Simulation summary

When Zr2Zn3Al3 (space group Pmmm, orthorhombic) (biaxially strained by -0.75% in the (100) plane) is calculated with DFT-r2SCAN, the lattice constant a is 4.068 Å, the lattice constant b is 4.046 Å, the lattice constant c is 7.984 Å, the density is 5.806 g/cm³, the mean distance to the nearest neighbour is 2.835 Å and the shortest distance from Zn to its first shell of neighbours is 2.831 Å.

When TiVO4 (space group I41md) is calculated with DFT-r2SCAN, the lattice constant a is 6.448 Å, the lattice constant c is 5.859 Å and the density is 4.439 g/cm³.

When double perovskite Ba2CuOsO6 is calculated with DFT-PBEsol, the lattice constant a is 5.557 Å, the lattice constant c is 8.535 Å, the density is 7.867 g/cm³ and the mean distance to the nearest neighbour is 2.101 Å.

When Ba3As2S8 (space group P-3m1, trigonal) (biaxially strained by -0.75% in the (0001) plane) is calculated with DFT-r2SCAN, the lattice constant a is 6.730 Å, the lattice constant c is 8.849 Å, the density is 3.914 g/cm³, the mean distance to the nearest neighbour is 2.380 Å, the shortest distance from Ba to its first shell of neighbours is 3.061 Å and the longest distance from Ba to its first shell of neighbours is 3.657 Å.